Computed values

GGA-PBEsol predicts that HfWN$_{2}$ (P$\bar{6}$m2) has a mean density of states in a window of roughly ±0.2 eV centred on E$_{F}$ of 0.302 states/eV per atom and an avg. Fermi velocity v$_{F}$ of 2.840 10⁵ m/s.
PW91 gives ScCu$_{2}$ (I4/mmm) a mean density of states in a window of roughly ±0.2 eV centred on E$_{F}$ of 0.380 states/eV per atom and an avg. Fermi velocity v$_{F}$ of 5.060 10⁵ m/s.
r²SCAN gives Heusler MnFe$_{2}$Al (Fm$\bar{3}$m) (lattice fixed to that of VFe$_{2}$Al) (remark: doubtful) a mean density of states in a window of roughly ±0.2 eV centred on E$_{F}$ of 1.108 states/eV per atom and a spin polarization P close to the Fermi level of -42.82 %.
PBE+D3(BJ) predicts that bismuth monoselenide (P2$_{1}$/c) has a mean density of states in a window of roughly ±0.2 eV centred on E$_{F}$ of 0.345 states/eV per atom, a shear modulus (VRH average) of 11.56 GPa, an aggregate Young's modulus Y (VRH) of 30.98 GPa, a total-energy difference E − E_P$\bar{3}$m1 of 137.3 meV/atom, an isotropic Poisson ratio (VRH) of 0.340 and a longitudinal sound speed in the polycrystalline material of 2.430 km s⁻¹.
GGA-PBEsol gives Cd2SeTe (R-3m) (on the lattice of Sn2SeTe) a mean density of states in a window of roughly ±0.2 eV centred on E$_{F}$ of 0.394 states/eV per atom and an avg. Fermi velocity v$_{F}$ of 3.742 10⁵ m/s.
GGA-PBEsol predicts that a freestanding sheet of TaSnS$_{3}$Se has a mean density of states in a window of roughly ±0.2 eV centred on E$_{F}$ of 0.381 states/eV per atom.
GGA-PBE predicts that TaTi$_{3}$ (Fm$\bar{3}$m) has a mean density of states in a window of roughly ±0.2 eV centred on E$_{F}$ of 1.988 states/eV per atom, an avg. Fermi velocity v$_{F}$ of 2.667 10⁵ m/s, a spin polarization P close to the Fermi level of 11.27 %, a highest spin magnetic moment among all atomic sites of 0.552 μB, a shear modulus (VRH average) of 18.78 GPa and an aggregate Young's modulus Y (VRH) of 53.64 GPa.
GGA-PBEsol predicts that Fe$_{2}$Pt$_{3}$Ni$_{3}$ (P4mm) (uniaxially strained by +1% along [001]) (remark: doubtful) has a mean density of states in a window of roughly ±0.2 eV centred on E$_{F}$ of 1.700 states/eV per atom, a spin polarization P close to the Fermi level of -26.76 %, a strain energy E$_{s}$ of 147.9 meV/atom and a uniaxial tensile stress (negative in compression) of 7.319 GPa.
r²SCAN predicts that RhCu$_{5}$Al$_{2}$ (R$\bar{3}$m) has a mean density of states in a window of roughly ±0.2 eV centred on E$_{F}$ of 0.288 states/eV per atom.
r2SCAN+D3(BJ) predicts that SrGeTeSe$_{6}$ (P312) (remark: doubtful) has a mean density of states in a window of roughly ±0.2 eV centred on E$_{F}$ of 0.232 states/eV per atom.
GGA-PBEsol predicts that ZrVSi$_{2}$ (Pmc2$_{1}$) has a mean density of states in a window of roughly ±0.2 eV centred on E$_{F}$ of 0.675 states/eV per atom.
GGA-PBEsol predicts that Pd$_{2}$GeSi (P4mm) has a mean density of states in a window of roughly ±0.2 eV centred on E$_{F}$ of 0.250 states/eV per atom and an avg. Fermi velocity v$_{F}$ of 7.511 10⁵ m/s.
WC predicts that Li2TiMoO6 (P4/mmm) (at 20 GPa) (remark: doubtful) has a mean density of states in a window of roughly ±0.2 eV centred on E$_{F}$ of 0.070 states/eV per atom.
GGA-PBEsol predicts that In$_{2}$PN (R3m) has a mean density of states in a window of roughly ±0.2 eV centred on E$_{F}$ of 0.126 states/eV per atom.
GGA-PBEsol gives VNbC$_{2}$ (P$\bar{6}$m2) (lattice fixed to that of TaNbC$_{2}$) a mean density of states in a window of roughly ±0.2 eV centred on E$_{F}$ of 0.660 states/eV per atom, an avg. Fermi velocity v$_{F}$ of 3.899 10⁵ m/s, a ħω_p (directional average) of 4.897 eV, a basal-plane Drude plasma energy ħω_p of 4.264 eV, a free-carrier plasma energy in the c direction of 5.965 eV and a direction-averaged ρλ of 8.839 10⁻¹⁶ Ω m².
AM05 predicts that Ti$_{4}$CN$_{3}$ (Cmmm) (under biaxial strain of +1% in the (100) plane, other dimensions fixed) has a mean density of states in a window of roughly ±0.2 eV centred on E$_{F}$ of 0.362 states/eV per atom, a strain energy E$_{s}$ of 4.301 meV/atom and an avg. in-plane stress (+ = tension) of 6.736 GPa.
GGA-PBEsol gives Fe$_{3}$Co (Cmmm) (uniaxially strained by -0.8% along [100]) a mean density of states in a window of roughly ±0.2 eV centred on E$_{F}$ of 0.897 states/eV per atom, an avg. Fermi velocity v$_{F}$ of 3.169 10⁵ m/s, a spin polarization P close to the Fermi level of -5.25 %, a highest spin magnetic moment among all atomic sites of 2.397 μB, a strain energy E$_{s}$ of 0.436 meV/atom and a uniaxial tensile stress (negative in compression) of -1.451 GPa.
r²SCAN gives MgSnGe$_{2}$Sb$_{4}$ (Cm) a mean density of states in a window of roughly ±0.2 eV centred on E$_{F}$ of 0.339 states/eV per atom.
GGA-PBE gives TaNbN$_{2}$ (P$\bar{6}$m2) a mean density of states in a window of roughly ±0.2 eV centred on E$_{F}$ of 0.072 states/eV per atom, a shear modulus (VRH average) of 232.8 GPa, an aggregate Young's modulus Y (VRH) of 566.1 GPa, an elastic stiffness constant C$_{11}$ of 610.6 GPa, an elastic stiffness constant C$_{12}$ of 203.6 GPa and an elastic stiffness constant C$_{13}$ of 142.2 GPa.
rSCAN gives hcp ruthenium a mean density of states in a window of roughly ±0.2 eV centred on E$_{F}$ of 0.795 states/eV per atom and an avg. Fermi velocity v$_{F}$ of 6.648 10⁵ m/s.
GGA-PBEsol gives PtAu (R-3m) (+1.6% biaxial strain in the (0001) plane) a mean density of states in a window of roughly ±0.2 eV centred on E$_{F}$ of 0.657 states/eV per atom, an avg. Fermi velocity v$_{F}$ of 5.712 10⁵ m/s, a strain energy E$_{s}$ of 7.535 meV/atom and an avg. in-plane stress (+ = tension) of 4.345 GPa.
DFT-LDA predicts that NbRu$_{2}$Ir (Fm$\bar{3}$m) has a mean density of states in a window of roughly ±0.2 eV centred on E$_{F}$ of 2.037 states/eV per atom and an avg. Fermi velocity v$_{F}$ of 2.340 10⁵ m/s.
GGA-PBE gives TiMoCo$_{4}$ (F$\bar{4}$3m) a mean density of states in a window of roughly ±0.2 eV centred on E$_{F}$ of 1.776 states/eV per atom, a spin polarization P close to the Fermi level of -5.56 % and a highest spin magnetic moment among all atomic sites of 0.270 μB.
PW91 gives Ag$_{3}$Cu$_{3}$Sn$_{2}$ (Pmm2) (under biaxial strain of +1.5% in the (001) plane, other dimensions fixed) a mean density of states in a window of roughly ±0.2 eV centred on E$_{F}$ of 0.264 states/eV per atom.
optB86b-vdW gives ZnLi (Pm$\bar{3}$m) a mean density of states in a window of roughly ±0.2 eV centred on E$_{F}$ of 0.318 states/eV per atom and an avg. Fermi velocity v$_{F}$ of 10.44 10⁵ m/s.
GGA-PBE gives CoCuSi$_{2}$ (Pmc2$_{1}$) a mean density of states in a window of roughly ±0.2 eV centred on E$_{F}$ of 0.300 states/eV per atom.
RPBE predicts that fluorite-type tin dioxide (Fm$\bar{3}$m) (remark: doubtful) has a mean density of states in a window of roughly ±0.2 eV centred on E$_{F}$ of 0.019 states/eV per atom.
GGA-PBE predicts that Pd$_{3}$CoB$_{4}$ (Pm) has a mean density of states in a window of roughly ±0.2 eV centred on E$_{F}$ of 0.421 states/eV per atom.
GGA-PBE predicts that TiNbCo6 (P4/mmm) has a mean density of states in a window of roughly ±0.2 eV centred on E$_{F}$ of 1.040 states/eV per atom.
AM05 gives Ni$_{4}$AgCuSn$_{2}$ (Pm) a mean density of states in a window of roughly ±0.2 eV centred on E$_{F}$ of 0.596 states/eV per atom.
LDA+SOC gives titanium monosilicide (Cmmm) a mean density of states in a window of roughly ±0.2 eV centred on E$_{F}$ of 0.570 states/eV per atom.
vdW-DF-C09 predicts that Os$_{3}$Ga (Fm$\bar{3}$m) has a mean density of states in a window of roughly ±0.2 eV centred on E$_{F}$ of 1.006 states/eV per atom and an avg. Fermi velocity v$_{F}$ of 2.914 10⁵ m/s.